a-SiO2 after densification, one H2O molecule, single-cell bottleneck in a ring containing 10 silicon and 10 oxygen atoms, center-to-nearest-atom distance 1.91 Å in the pristine glass, closest approach 1.69 Å between H and O
functional: r2SCAN+rVV10
remark: the glass is a bond-switching model
length of the hop over the barrier: 4.3 Å
largest net move of an atom of the glass in the hop over the barrier: 0.3 Å
barrier of that single hop from its shallower side (at coarser settings): 0.75 eV
barrier of that single hop from its deeper side (at coarser settings): 1.10 eV